[r2SCAN] Pd₃In (3 1 1) (space group Pm-3m, No. 221), film 3.6 angstroms in thickness: E_vac − EF = 4.6 eV
[PBEsol] Ta4Ir (space group I4/m), (100) surface, 7.1 Å film: E_vac − EF = 3.9 eV
[r2SCAN+SOC] Sc₃PtGa₅ (10-10) (space group P-62m, No. 189), film 17.2 angstroms in thickness: E_vac − EF = 3.8 eV
[r2SCAN] Pt₃Ag (11-20) (space group R-3m, No. 166), film 6.9 angstroms in thickness: E_vac − EF = 4.6 eV